Ti(CH3C(CH3)O) adsorbed on Al-terminated γ-TiAl(110) was studied in rev-vdW-DF2, where its shortest adsorbate-surface Ti-Ti bond length equals 2.46 Å, its nearest-neighbour Ti_ads–Al_surf distance equals 2.66 Å, its nearest-neighbour C_ads–Al_surf distance equals 2.32 Å, its nearest-neighbour O_ads–Al_surf distance equals 1.94 Å, its maximum Ti–C bond distance in the adsorbate equals 2.54 Å and its d_max(C-C) within the adsorbate equals 1.53 Å.
TiH(CH3)Cl2 adsorbed on the Al-terminated Al3Ti(110) surface was studied in rev-vdW-DF2, where its shortest adsorbate-surface Ti-Ti bond length equals 2.69 Å, its nearest-neighbour Ti_ads–Al_surf distance equals 2.74 Å, its nearest-neighbour C_ads–Al_surf distance equals 2.15 Å, its nearest-neighbour Cl_ads–Al_surf distance equals 2.38 Å, its nearest-neighbour H_ads–Al_surf distance equals 1.73 Å and its length of the Ti–C bond in the adsorbed state equals 2.31 Å.